Simulation summary

Within r2SCAN, the calcium gadolinium oxide Ca2GdO3 [P-3m1] (remark: not the ground state) is found to have an average DOS within approximately ±0.2 eV of the Fermi level of 0.222 states/eV per atom, a spin polarization around the Fermi energy of -11.24 %, a Hill-averaged shear modulus GH of 82.91 GPa, a Young's modulus (Voigt–Reuss–Hill average) of 204.6 GPa, a single-crystal elastic constant C11 of 231.9 GPa and a single-crystal elastic constant C12 of 69.55 GPa.
the magnesium scandium oxide MgSc2O4 [Imma] was studied in BEEF-vdW (remark: doubtful), where its hole effective mass (harmonic mean over directions) equals 3.180 m0.
Within r2SCAN, intermetallic Ti5Ru3 [P4/mmm] is found to have a cell volume per atom of 15 Å³/atom.
Within r2SCAN, the tantalum ruthenium silicide TaRu5Si4 [P4/mmm] (under 8 GPa pressure) is found to have a wavenumber of the lowest-lying optical phonon at the Brillouin zone centre (negative if imaginary) of 40.87 cm⁻¹.